Q: What does r²SCAN + T-matrix and Boltzmann transport give for a La_C center in 4H-SiC (4H crystal, -1 charged defects at 1E20 cm^-3, La relaxes away from the C h-site, no scattering by free electrons or holes, at 300 K within the RTA) (remark: this method missed its lab check on dopants that give free carriers; the defect's scattering is probably a little low)?
A: The frequency below which phonons carry 50% of the heat is 2.1 THz and the MFP below which phonons contribute 50% of the lattice thermal conductivity is 720 nm.